Crystal	System	Theory	Remark	Result
Al2O3/Si(001) stack	Si dangling bond (backed by two Si and one O) with P in place of the Si (charge 0; 0.5 Å into the Si from the interface; nearest its centre are P at 0.0 Å, O at 1.6 Å and Si at 2.3 Å) in a stack	PBEsol on HSE06 geometries	atoms' shifts narrowly missed their lab check; one small model of the interface	initial-state O 1s binding energy shift due to the defect, for a single atom 3.7 Å from the defect centre -0.02 eV; average initial-state Si 2p BE shift due to the defect for 3 atoms 3.7 Å from its center 0.00 eV; initial-state O 1s binding energy shift due to the defect, for a single atom 3.8 Å from the defect centre -0.03 eV; initial-state Si 2p binding energy shift due to the defect, for a single atom 3.8 Å from the defect centre 0.01 eV; average initial-state Si 2p BE shift due to the defect for 2 atoms 3.9 Å from its center 0.04 eV; initial-state O 1s binding energy shift due to the defect, for a single atom 4.0 Å from the defect centre -0.03 eV
bilayer of a-HfO2 on top of a-InGa3Zn2O8	O vacancy (charge 0; 1.1 Å into the amorphous HfO2 from the interface; nearest its centre are Hf at 1.9 Å, Hf at 2.1 Å and Hf at 2.2 Å) in a stack	PBEsol on HSE06 geometries	atoms' shifts narrowly missed their lab check; one small model of the interface	initial-state O 1s binding energy shift due to the defect, for a single atom 3.0 Å from the defect centre 0.16 eV; initial-state O 1s binding energy shift due to the defect, for a single atom 3.1 Å from the defect centre 0.18 eV; defect-induced ΔEB(O 1s) (initial state, averaged over 2 atoms 3.5 Å from the defect center, lower of 2 distinct values there) 0.11 eV; mean initial-state O 1s core-level shift (CLS) in binding energy due to the defect for 2 atoms at 3.5 Å from its centre (higher in value of 2 inequivalent sets there) 0.15 eV; initial-state O 1s binding energy shift due to the defect, for a single atom 3.6 Å from the defect centre 0.07 eV; initial-state Zn 2p binding energy shift due to the defect, for a single atom 3.7 Å from the defect centre 0.10 eV
Si2N2O/Si(001) stack	N vacancy (charge +1; 2.7 Å into the amorphous Si2N2O from the interface; nearest its centre are O at 0.7 Å, Si at 1.9 Å and Si at 1.9 Å) in a stack	PBEsol on HSE06 geometries	atoms' shifts narrowly missed their lab check; one small model of the interface; atoms move off their sites	initial-state O 1s binding energy shift due to the defect, for a single atom 0.7 Å from the defect centre 2.28 eV; defect-induced Si 2p XPS binding energy shift in the initial-state approximation for the one atom of the lower-valued of 2 types located 1.9 Å from the center of the defect 1.18 eV; defect-induced Si 2p XPS binding energy shift in the initial-state approximation for the one atom of the higher-valued of 2 types located 1.9 Å from the center of the defect 1.27 eV; initial-state Si 2p binding energy shift due to the defect, for a single atom 2.3 Å from the defect centre 1.15 eV; defect-induced N 1s XPS binding energy shift in the initial-state approximation for the one atom of the lower-valued of 2 types located 2.6 Å from the center of the defect 0.75 eV; defect-induced N 1s XPS binding energy shift in the initial-state approximation for the one atom of the higher-valued of 2 types located 2.6 Å from the center of the defect 0.99 eV
SiO2 film on (11-20)-oriented 4H-SiC	N on C's site with added H (charge +2; 0.5 Å into the 4H-SiC from the interface; nearest its centre are Si at 1.0 Å, O at 1.1 Å and H at 1.8 Å) in a stack	PBEsol on HSE06 geometries	atoms' shifts narrowly missed their lab check; one small model of the interface	initial-state O 1s binding energy shift due to the defect, for a single atom 3.7 Å from the defect centre 1.27 eV; initial-state O 1s binding energy shift due to the defect, for a single atom 3.8 Å from the defect centre 1.05 eV; initial-state C 1s binding energy shift due to the defect, for a single atom 4.2 Å from the defect centre 0.91 eV; initial-state C 1s binding energy shift due to the defect, for a single atom 4.3 Å from the defect centre 0.92 eV; initial-state O 1s binding energy shift due to the defect, for a single atom 4.6 Å from the defect centre 0.83 eV
bilayer of a-HfO2 on top of a-In2O3	N on O's site with added H (charge +6; 4.6 Å into the amorphous In2O3 from the interface; nearest its centre are O at 1.5 Å, H at 1.7 Å and N at 1.7 Å) in a stack	PBEsol on HSE06 geometries	atoms' shifts narrowly missed their lab check; one small model of the interface; includes a wider rearrangement of the stack; an unsure alignment; atoms move off their sites	initial-state O 1s binding energy shift due to the defect, for a single atom 2.6 Å from the defect centre 0.44 eV; initial-state In 3d binding energy shift due to the defect, for a single atom 2.7 Å from the defect centre 0.64 eV; initial-state In 3d binding energy shift due to the defect, for a single atom 2.9 Å from the defect centre 0.58 eV; initial-state In 3d binding energy shift due to the defect, for a single atom 3.1 Å from the defect centre 0.08 eV; initial-state In 3d binding energy shift due to the defect, for a single atom 3.2 Å from the defect centre 0.24 eV; initial-state In 3d binding energy shift due to the defect, for a single atom 3.3 Å from the defect centre 0.28 eV
bilayer of a-Al2O3 on top of a-InGa3Zn2O8	O vacancy (charge +2; 6.5 Å into the amorphous InGa3Zn2O8 from the interface; nearest its centre are O at 1.5 Å, Ga at 2.0 Å and In at 2.4 Å) in a stack	PBEsol on HSE06 geometries	atoms' shifts narrowly missed their lab check; one small model of the interface; includes a wider rearrangement of the stack; atoms move off their sites	initial-state O 1s binding energy shift due to the defect, for a single atom 1.5 Å from the defect centre 0.71 eV; initial-state Ga 2p binding energy shift due to the defect, for a single atom 2.0 Å from the defect centre 1.07 eV; initial-state In 3d binding energy shift due to the defect, for a single atom 2.4 Å from the defect centre 0.40 eV; initial-state Zn 2p binding energy shift due to the defect, for a single atom 2.6 Å from the defect centre 0.89 eV; initial-state O 1s binding energy shift due to the defect, for a single atom 2.7 Å from the defect centre 1.21 eV; defect-induced O 1s XPS binding energy shift in the initial-state approximation for the one atom of the lower-valued of 2 types located 2.9 Å from the center of the defect 0.43 eV
orthorhombic-phase (100) Hf0.5Zr0.5O2 on top of a-SiO2	O vacancy (charge 0; 3.0 Å into the orthorhombic Hf0.5Zr0.5O2 from the interface; nearest its centre are Hf at 2.1 Å, Zr at 2.1 Å and Zr at 2.3 Å) in a stack	PBEsol on HSE06 geometries	atoms' shifts narrowly missed their lab check; one small model of the interface; the alloy is an ordered stand-in	initial-state O 1s binding energy shift due to the defect, for a single atom 3.6 Å from the defect centre 0.01 eV; initial-state Zr 3d binding energy shift due to the defect, for a single atom 3.7 Å from the defect centre 0.02 eV
HfO2/SiO2 (IL)/Si(110)	interstitial H (charge +1; 1.2 Å into the amorphous HfO2 from the SiO2/HfO2 interface nearest the channel's lower face; nearest its centre are H at 0.0 Å, O at 1.0 Å and O at 2.4 Å) in a stack	PBEsol on HSE06 geometries	atoms' shifts narrowly missed their lab check; one small model of the interface	initial-state O 1s binding energy shift due to the defect, for a single atom 3.3 Å from the defect centre 0.32 eV; initial-state O 1s binding energy shift due to the defect, for a single atom 3.6 Å from the defect centre 0.57 eV; initial-state Si 2p binding energy shift due to the defect, for a single atom 3.7 Å from the defect centre 0.21 eV; initial-state O 1s binding energy shift due to the defect, for a single atom 3.9 Å from the defect centre 0.23 eV
bilayer of a-Al2O3 on top of a-SiO2	O vacancy with added 2 H (charge 0; 1.3 Å into the amorphous Al2O3 from the interface; nearest its centre are H at 0.8 Å, H at 1.2 Å and Al at 1.5 Å) in a stack	PBEsol on HSE06 geometries	atoms' shifts narrowly missed their lab check; one small model of the interface	defect-induced O 1s XPS binding energy shift in the initial-state approximation for the one atom of the lower-valued of 2 types located 2.6 Å from the center of the defect 0.10 eV; defect-induced O 1s XPS binding energy shift in the initial-state approximation for the one atom of the higher-valued of 2 types located 2.6 Å from the center of the defect 0.16 eV; initial-state O 1s binding energy shift due to the defect, for a single atom 2.7 Å from the defect centre -0.17 eV; initial-state O 1s binding energy shift due to the defect, for a single atom 2.8 Å from the defect centre -0.11 eV; initial-state O 1s binding energy shift due to the defect, for a single atom 2.9 Å from the defect centre 0.14 eV; defect-induced O 1s XPS binding energy shift in the initial-state approximation for the one atom of the lower-valued of 2 types located 3.2 Å from the center of the defect -0.37 eV
bilayer of a-HfO2 on top of a-SiO2	O vacancy with added 2 H (charge -2; 1.1 Å into the amorphous HfO2 from the interface; nearest its centre are H at 0.9 Å, H at 1.1 Å and Hf at 1.6 Å) in a stack	PBEsol on HSE06 geometries	atoms' shifts narrowly missed their lab check; one small model of the interface	initial-state O 1s binding energy shift due to the defect, for a single atom 3.3 Å from the defect centre -0.29 eV; initial-state O 1s binding energy shift due to the defect, for a single atom 3.6 Å from the defect centre -1.01 eV; initial-state Hf 4f binding energy shift due to the defect, for a single atom 3.6 Å from the defect centre -0.43 eV; initial-state Hf 4f binding energy shift due to the defect, for a single atom 3.7 Å from the defect centre -0.41 eV; initial-state Si 2p binding energy shift due to the defect, for a single atom 3.8 Å from the defect centre -0.75 eV; initial-state O 1s binding energy shift due to the defect, for a single atom 4.5 Å from the defect centre -0.27 eV
a-HfO2 between two W(110) contacts (6.2 extra O/nm²)	H on O's site (1.3 Å outside the electrode's outer plane; nearest its centre are H at 0.0 Å, W at 1.9 Å and W at 2.0 Å) in a stack	PBEsol on r²SCAN geometries	atoms' shifts narrowly missed their lab check; one small model of the interface; the stack has a lower, rebuilt form	defect-induced O 1s XPS binding energy shift in the initial-state approximation for the one atom of the higher-valued of 2 types located 2.7 Å from the center of the defect 0.15 eV; initial-state W 4f binding energy shift due to the defect, for a single atom 2.8 Å from the defect centre -0.02 eV; initial-state O 1s binding energy shift due to the defect, for a single atom 2.8 Å from the defect centre 0.04 eV; initial-state Hf 4f binding energy shift due to the defect, for a single atom 3.0 Å from the defect centre -0.09 eV; initial-state O 1s binding energy shift due to the defect, for a single atom 3.0 Å from the defect centre -0.01 eV; initial-state W 4f binding energy shift due to the defect, for a single atom 3.2 Å from the defect centre 0.00 eV
SiO2 on Si(001)	regular Si-Si bond with added H (charge -1; 0.3 Å into the amorphous SiO2 from the interface; nearest its centre are Si at 1.4 Å, Si at 1.8 Å and O at 1.9 Å) in a stack	PBEsol on HSE06 geometries	atoms' shifts narrowly missed their lab check; one small model of the interface; the passivant doesn't stay bonded at the defect	initial-state O 1s binding energy shift due to the defect, for a single atom 4.9 Å from the defect centre -0.25 eV
amorphous Al2O3 on amorphous InGaZn4O7	O vacancy (charge +2; 1.4 Å into the amorphous InGaZn4O7 from the interface; nearest its centre are O at 2.1 Å, In at 2.3 Å and In at 2.4 Å) in a stack	PBEsol on HSE06 geometries	atoms' shifts narrowly missed their lab check; one small model of the interface	initial-state O 1s binding energy shift due to the defect, for a single atom 2.8 Å from the defect centre 0.71 eV; initial-state O 1s binding energy shift due to the defect, for a single atom 3.0 Å from the defect centre 0.67 eV; defect-induced O 1s XPS binding energy shift in the initial-state approximation for the one atom of the lower-valued of 2 types located 3.2 Å from the center of the defect 0.44 eV; defect-induced O 1s XPS binding energy shift in the initial-state approximation for the one atom of the higher-valued of 2 types located 3.2 Å from the center of the defect 0.65 eV; initial-state Al 2p binding energy shift due to the defect, for a single atom 3.3 Å from the defect centre 0.51 eV; defect-induced ΔEB(O 1s) (initial state, averaged over 2 atoms 3.4 Å from the defect center, lower of 2 distinct values there) 0.45 eV